DFT results

## ordered Ge0.9Si0.1 in R3m, neutral missing Ge atom (v_Ge) (site 2 of 9), 30-atom simulation cell, Si-rich chemical potentials
PBE results
remark: doubtful: it includes the strain energy of another functional's geometry
formation enthalpy: 1.89 eV

## tetragonal AGS, neutral Ag antisite on the Ga site (Ag_Ga), 32 atoms per supercell, pure elements as reference
PET-OMat-S+D3(BJ) (machine-learned potential) results
formation enthalpy: 2.88 eV